Computed values

Task: estimate the DFT-r2SCAN result for Ba2BiTaO6 [P4/mmm] (at the lattice parameters of Pb2BiTaO6).
Answer: mean distance to the nearest neighbour 2.231 Å and mean distance from the Ba site to its 12 nearest neighbours 3.002 Å